GGA-PBEsol run on grain boundary diffusion of Sb along the Σ5 (210)[001] symmetric tilt grain boundary in fcc Rh (remark: the same calculation in r2SCAN missed its lab check) finished: segregation energy from its most stable site in bulk Rh (negative if bound) = -0.80 eV